First-principles data

Crystal  Symmetry  Case  Functional  Remark  E − E(P63mc) [meV/atom]
AgI-IV  -  -  WC  doubtful: it includes the strain energy of another functional's geometry  6.12
cubic ZnS  -  -  Stillinger-Weber (force field)  -  -0.03
hexagonal WN  No. 194  -  RPBE  doubtful: it includes the strain energy of another functional's geometry  -3.35
hexagonal SiC  No. 187  -  PET-MAD-S 1.6 (machine-learned potential)  -  1412
hexagonal GaN  No. 187  -  GFN1-xTB (tight binding)  -  378.5
tetragonal CaGe2  No. 139  -  r2SCAN  doubtful: it includes the strain energy of another functional's geometry  254.2
trigonal PbAuNd  No. 164  -  r2SCAN+D3(BJ)  doubtful: it includes the strain energy of another functional's geometry  68.63
rhombohedral Zn2SSe  No. 160  -  Stillinger-Weber (force field)  -  0.00
zinc-blende MgSe  No. 216  -  LDA  -  -0.31
wurtzite SnC  No. 186  initial structure: wurtzite  LDA  doubtful: it includes the strain energy of another functional's geometry  -1.98
hexagonal MoN  No. 186  initial structure: wurtzite  LDA  doubtful: it includes the strain energy of another functional's geometry  323.6
hexagonal SnS2  No. 194  -  optB88-vdW  -  273.4
γ-GaSe  R3m  -  PET-MAD-S 1.6 (machine-learned potential)  doubtful: it includes the strain energy of another functional's geometry  0.38